First-principles data

* orthorhombic LaRh(010) on top of rock-salt LiF(100): r²SCAN+rVV10 shortest distance across 2.80 Å, interface dipole 1.17 eV
* scandium orthoaluminate (P63/mmc, No. 194): DD-RSH-CAM calculated excess of the least direct gap over the band gap by DD-RSH-CAM 0.15 eV
* A15 W3Si: r²SCAN bulk modulus 297 GPa
* cubic NaF(100)/defect chalcopyrite ZnIn2Te4(001) stack, lattice match 2: r²SCAN+rVV10 with HSE06 band edges valence offset (film less substrate) -4.12 eV, conduction offset (film less substrate) 3.27 eV